According to DFT-r2SCAN, an In atom (with a share of the trapped electrons; neighbours O at 2.13, 2.14 and 2.29 Å; nearest metal In at 2.92 Å; 2.65 Å from the defect) at interstitial H (charge -1; as a hydroxyl; nearest metals Zn at 2.4 Å, Ga at 2.6 Å, In at 2.6 Å, In at 2.7 Å and Ga at 2.9 Å) in low-density a-InGaZnO4 (ρ = 5.24 g/cm³) (remark: such values missed their lab check, which had only other elements; a learned potential made the glass; metals trap two of the electrons, and in HSE06 such forms are almost never as stable as charge +1) has a ¹¹⁵In quadrupolar coupling constant C_Q of 479 MHz and an asymmetry parameter η of the electric field gradient tensor of 0.43.